{"compound": "hexagonal aluminium nitride", "space_group": "#186", "system": "Cd replacing Al at a mixed edge–screw threading dislocation with an a+c Burgers vector, b = 1/3⟨11-23⟩, line direction [0001], slip plane (1-100), lowest-energy core found, one defect every 10.0 Å along the line", "method": "DFT (r2SCAN)", "distance from Cd to its nearest atom (at the core, charge -1) [Å]": 2.26, "Löwdin charge of Cd (at the core, charge -1) [e]": 1.51, "distance of its best site from the core's centre (charge -1) [Å]": 3.7, "excess Voronoi volume of its best site in the clean core (charge -1) [%]": 15.1}